Task: estimate the HISS result for an O vacancy near the interface of SiO₂ on Si₀.₅Ge₀.₅(001) at the in-plane lattice constant of Si (2-coordinated site (all Si) in amorphous SiO₂, 4.5 Å away from interface 2) (remark: one site in one model; one charge is only metastable; the same calculation in HSE06 missed its lab check).
Answer: transition level above valence band of Si0.5Ge0.5 (+1/0) -2.18 eV

Task: estimate the TASK result for a near-interface Si vacancy in a pseudomorphic Si₀.₅Ge₀.₅/Si(001) heterostructure (depth in Si₀.₅Ge₀.₅ = 0.7 Å relative to interface 1, first-shell neighbours 2×Ge, 2×Si) (remark: one site in one model; the same calculation in HSE06 missed its lab check).
Answer: transition level above valence band of Si0.5Ge0.5 (0/-1) 0.13 eV and transition level above valence band of Si0.5Ge0.5 (-1/-2) 0.43 eV

Task: estimate the HISS result for Si dangling-bond defect backed by Ge, O and Si, one each, near the interface of HfO₂/SiO₂ on Si₀.₅Ge₀.₅(001) strained to Si (0.6 Å into the Si₀.₅Ge₀.₅ from interface 1, its upper (001) face against SiO₂) (remark: one site in one model; one charge is only metastable; the same calculation in HSE06 failed its lab check on Si and SiC).
Answer: transition level above valence band of Si0.5Ge0.5 (0/-1) 1.13 eV